DFT results

## 4H-silicon carbide, substitutional vanadium impurity at the silicon site neighboring a substitutional chlorine impurity at the carbon site, 4H polytype, charge +3, spin 1/2, on the quasi-cubic site of C and the quasi-cubic site of Si, about Cs symmetry, nucleus: C with 4 Si at 1.85 to 1.89 Å, 3.96 Å from the atom with the most spin, mean of 2 alike
PBEsol on HSE06 geometries results
¹³C Fermi contact term a: 10.9 MHz
¹³C anisotropic hyperfine parameter b (A∥ = a + 2b): 1.28 MHz
local spin population from Voronoi analysis: 0.012 electrons

## carbon [Fd-3m, no. 227], substitutional selenium, charge -1, spin 1/2, about Cs symmetry, nucleus: C with 3 C at 1.51 to 1.52 Å and 1 Se at 1.87 Å, 1.87 Å from the atom with the most spin, the higher in isotropic coupling's size of 2 such
DD-PBE0 on HSE06 geometries results
remark: this charge is never the stable one; probably depends on the cell's size
¹³C Fermi contact term a: 140 MHz
¹³C anisotropic hyperfine parameter b (A∥ = a + 2b): 8.54 MHz
local spin population from Voronoi analysis: 0.089 electrons